DFT results

When a C atom (in C4H12NSi; bonded to 3 H and Si; one of 2 alike) of the adsorbed product of the step O-H* + SiMe2(NMe2)2 → O-SiMe2(NMe2)* + HNMe2 on SiO₂ (amorphous, 4.1 surface OH per nm²) (adsorbate coverage of 0.69 per nm²) is calculated with r2SCAN on r2SCAN+rVV10 geometries (remark: one small patch, and a learned potential made the glass; the surface is metastable, as it has a lower form; the product may have lower forms), the Bader atomic charge q(C) in the electronic ground state is -0.74 e, the final-state Bader charge of C, including the core-hole charge is -1.40 e and the change in adsorbate Bader electron population from the ground state to the core-hole state (overestimates electron transfer) is 0.08.